Computed values

* thortveitite-type In2Ge2O7 (C2/m, No. 12): a calculation of effective masses (r²SCAN on HSE06's structure, without spin-orbit coupling) absolute CBM offset between spin channels 0.00 eV, vertical energy gap from the conduction band edge to the next band up 4.61 eV, smallest separation ΔE_min to the next band for near-edge hole states 0.02 eV, hole effective mass in the lightest direction 1.51 m₀, m_h* along the heaviest direction 7.81 m₀, abs(E_v↑ − E_v↓) 0.00 eV
* Zn2AlPN4 (Pmn21, No. 31): a calculation of effective masses (r²SCAN on HSE06's structure, without spin-orbit coupling) absolute CBM offset between spin channels 0.00 eV, vertical energy gap from the conduction band edge to the next band up 1.98 eV, smallest separation ΔE_min to the next band for near-edge hole states 0.21 eV, hole effective mass in the lightest direction 0.54 m₀, m_h* along the heaviest direction 6.46 m₀, abs(E_v↑ − E_v↓) 0.00 eV
* Al2OSe2 (P-3m1, No. 164): a calculation of effective masses (r²SCAN on HSE06's structure, without spin-orbit coupling) absolute CBM offset between spin channels 0.00 eV, vertical energy gap from the conduction band edge to the next band up 0.70 eV, smallest separation ΔE_min to the next band for near-edge hole states 0.00 eV, hole effective mass in the lightest direction 0.69 m₀, abs(E_v↑ − E_v↓) 0.00 eV, splitting between the top two valence bands at the VBM 0.00 eV
* thortveitite-type In2Si2O7: a calculation of effective masses (r²SCAN on HSE06's structure, without spin-orbit coupling) absolute CBM offset between spin channels 0.00 eV, vertical energy gap from the conduction band edge to the next band up 3.56 eV, smallest separation ΔE_min to the next band for near-edge hole states 0.00 eV, hole effective mass in the lightest direction 2.43 m₀, m_h* along the heaviest direction 23.5 m₀, abs(E_v↑ − E_v↓) 0.00 eV